First-principles data

According to optB88-vdW//rev-vdW-DF2, the reaction C2H4* → CH2CH* + H* on Rh(100) (remark: not checked against measurements) has a surface reaction energy ΔE, each adsorbate in its own cell of -0.06 eV.

According to rev-vdW-DF2 on r2SCAN+rVV10 geometries, the reaction Se-Se + CH3OH → Se-OCH3 + H-Se of one molecule with one Se-Se bond in amorphous GeSe2 (at one 2.35 Å bond picked as typical, with the attacked Se bonded to 1 Se and 1 Ge, and the leaving Se to 1 Se and 1 Ge at an angle of 100° to the bond) (remark: the same calculation in r2SCAN+rVV10 missed its lab check on reaction energies; a learned potential made the glass) has a net reaction energy E$_{rxn}$ (reference: molecule in vacuum and empty glass matrix, negative values favorable) of 0.98 eV.